Simulation summary

La2Zr3Si4 (lanthanum zirconium silicide) (P2_1/c) by r²SCAN → density 5.63 g/cm³, energy above competing phases 21 meV/atom, cohesive energy 5.70 eV/atom, states at Fermi level 0.67 per eV per atom
LaS5 (lanthanum sulfide) (Cmcm) by r2SCAN+D4 → formation energy -0.66 eV/atom